Computed values

We ran optB88-vdW//r2SCAN+rVV10 on a full inhibitor layer of butanethiol (bound by BuSH + OH* → C4H9S* + H2O) on GaN(0001), with OH on three in four of the top Ga atoms and H2O on the rest (1.05 nm² cell, 2.9 molecules per nm²) (remark: r2SCAN+rVV10 missed its lab check on layers' densities and losses; another form might fill its gaps; the slab has a lower form; this layer may not form) and found that its average energy change of the reaction per molecule is -0.15 eV.

When a full inhibitor layer of (dimethylamino)trimethylsilane (bound by SiMe3(NMe2) + H* → SiC3H9* + C2H7N) on hydroxylated m-HfO<sub>2</sub>(-111) (2.3 terminal OH/nm², 2.3 bridging OH/nm²) (3.1 molecules per nm² in a 1.31 nm² surface cell) is calculated with optB88-vdW//r2SCAN+rVV10 (remark: r2SCAN+rVV10 missed its lab check on layers' densities and losses), the average energy change of the reaction per molecule is -1.03 eV.

When a full inhibitor layer of octylphosphonic acid (bound by OctPO3H2 → PC8H18O3* + ½ H2) on bare Ru(0001) surface (5.7 molecules per nm² in a 1.57 nm² surface cell) is calculated with optB88-vdW//r2SCAN+rVV10 (remark: r2SCAN+rVV10 missed its lab check on layers' densities and losses), the average energy change of the reaction per molecule is -2.63 eV.

We ran rev-vdW-DF2//r2SCAN+rVV10 on a full inhibitor layer of benzaldehyde (bound by benzaldehyde → benzaldehyde*) on bare TiN(100) surface (2.2 molecules per nm² in a 1.78 nm² surface cell) (remark: r2SCAN+rVV10 missed its lab check on layers' densities and losses; some of the full layer's molecules are radicals) and found that its average energy change of the reaction per molecule is -1.71 eV.

When a full inhibitor layer of iodoethane (bound by EtI → C2H5* + I*) on bare Mo(110) surface (2.6 molecules per nm² in a 1.54 nm² surface cell) is calculated with optB88-vdW//r2SCAN+rVV10 (remark: r2SCAN+rVV10 missed its lab check on layers' densities and losses), the average energy change of the reaction per molecule is -3.26 eV.